Calculated properties

Ga3AlAsSb3 (space group P3m1)
functional: DFT-LDA
remark: doubtful: it includes the strain energy of another functional's geometry
formation energy from the elements: -0.13 eV atom⁻¹

Au2 Cd1 Sc1 Si2 (space group P$\bar{6}$m2, #187)
functional: DFT-LDA
formation energy from the elements: -0.49 eV atom⁻¹

Co1 Cu1 (space group Amm2, #38)
functional: MACE-MPA-0 (machine-learned potential)
formation energy from the elements: 0.15 eV atom⁻¹

MgCd3S4 (space group C2/m)
functional: r2SCAN+rVV10+SOC
formation energy from the elements: -1.02 eV atom⁻¹

C3 Ge4 Si3 Sn2 (space group Cm, #8)
functional: GGA-PBEsol
formation energy from the elements: 0.59 eV atom⁻¹

Pb3 Te4 (space group R$\bar{3}$m, #166)
functional: HSE
remark: doubtful: it includes the strain energy of another functional's geometry
formation energy from the elements: -0.24 eV atom⁻¹

Cu1 Ga1 Hg2 S2 Te2 (space group P1, #1)
functional: GAM
formation energy from the elements: -0.16 eV atom⁻¹

Cu5 In1 Te1 (space group P4/mmm, #123)
functional: r2SCAN+rVV10
formation energy from the elements: 0.07 eV atom⁻¹

MgZnCd2Te4 (space group Pm)
functional: r²SCAN
formation energy from the elements: -0.68 eV atom⁻¹

Pd4 Ru1 Ti3 (space group P4/mmm, #123)
functional: AM05
remark: doubtful: it includes the strain energy of another functional's geometry
formation energy from the elements: -0.63 eV atom⁻¹

As5 Ga1 In6 N2 (space group R3m, #160)
functional: GGA-PBEsol
formation energy from the elements: 0.00 eV atom⁻¹

SrScAu2Ga2 (space group P-3m1)
functional: HSE
formation energy from the elements: -0.78 eV atom⁻¹

Ba2SiGeO6 (space group Fm-3m)
functional: DFT-LDA
remark: doubtful: it includes the strain energy of another functional's geometry
formation energy from the elements: -2.81 eV atom⁻¹

Co2 Nb1 Ru3 (space group P$\bar{6}$m2, #187)
functional: SevenNet-0 (machine-learned potential)
formation energy from the elements: 0.10 eV atom⁻¹

CuAgIn4Sn4 (space group Amm2)
functional: SOGGA
formation energy from the elements: 0.01 eV atom⁻¹

Ti3RePd2 (space group P4/mmm)
functional: DFT-LDA
formation energy from the elements: -0.55 eV atom⁻¹